* LaFeF<sub>6</sub> (space group No. 225): HSE06 volume per atom 19.4 Å³ per atom
* WMo5 (space group Cmmm): r2SCAN volume per atom 15.7 Å³ per atom